According to HSE06-D3(BJ)//r2SCAN+rVV10, the etch step *Zn + *OH + HBr(g) → *Zn-Br + H2O(g) (HBr turning OH into H2O) on hydroxylated wurtzite ZnO(0001), with 5.6 bridging OH per nm² (1.08 nm² cell) (remark: not checked against measurements; a better way to the gas may need less; no saddle was found; the polar slab has an unscreened field) has an overall energy barrier (largest increase from any state to a subsequent one, including desorption) of 1.09 eV.
According to r2SCAN+rVV10 on rescaled rev-vdW-DF2 geometries, N diffusion into the stepped Ir(211) surface (1.4 × 10¹⁴ N atoms/cm², from the preferred adsorption site to the preferred site up to 2.15 Å below the surface) has an overall activation energy (no ZPE) of 2.50 eV.
At the r2SCAN+rVV10 on rescaled rev-vdW-DF2 geometries level, inward hopping of C at the Pd (100) facet (1.6 × 10¹⁴ C atoms/cm², from the preferred adsorption site to the preferred site up to 2.15 Å below the surface) shows an overall activation energy (no ZPE) of 1.43 eV.
According to r2SCAN+rVV10, the etch step *AuCl + *Cl → AuCl2(g) (the Au is an adatom, and takes Cl from the terrace) on Au(111) with a terrace Cl coverage of 0.9 nm⁻² (A = 1.16 nm² per surface cell) (remark: not checked against measurements; the open-shell product is less sure; the saddle may be that of another motion) has an overall barrier including desorption (largest rise from any state to a later one) of 2.99 eV.
At the r2SCAN+rVV10 on rescaled rev-vdW-DF2 geometries level, H in-diffusion at Si-terminated C54 TiSi2(111) (axes a < b < c, 1.5 H atoms/nm², from its most stable site on the surface to that up to 2.15 Å deep) (remark: not checked against measurements; the clean surface is partly reconstructed) shows an overall activation energy (no ZPE) of 0.81 eV.
According to rev-vdW-DF2//r2SCAN+rVV10, the etch step *Hf + *OH + HCl(g) + H2O(g) → *Hf-Cl + H2O(g) + H2O(g) (HCl turning OH into H2O, with H2O as the proton's relay) on hydroxylated monoclinic HfO2 (-111) surface with 2.3 terminal OH/nm² and 2.3 bridging OH/nm² (A = 1.31 nm² per surface cell) (remark: not checked against measurements; a better way to the gas may need less; no saddle was found; the barrier from the intact adsorbed state is unknown) has an overall barrier including desorption (largest rise from any state to a later one) of 2.34 eV.
According to rev-vdW-DF2, outward diffusion of N at the ferromagnetic Co(0001) surface (2.1 N atoms/nm², from its most stable site 2.15 to 4.3 Å deep to that up to 2.15 Å deep) has an overall activation energy (no ZPE) of 1.49 eV, a ΔE_ZPE (transition state minus initial state) of -0.01 eV and a pre-exponential factor k_0 of the rate coefficient at 300 °C of 7.4e+12 s⁻¹.
According to r2SCAN+rVV10, the reaction AsH3(g) + Cl* → AsH2* + HCl(g) (exchange with a surface group; the two bonds swap partners) at a surface Si atom on Cl:Si(110) surface (lateral cell size 1.25 nm²) (remark: not checked against measurements; includes a rearrangement after desorption; includes the strain of a crowded layer) has an overall energy barrier including desorption (largest rise from any state to a subsequent one) of 3.31 eV.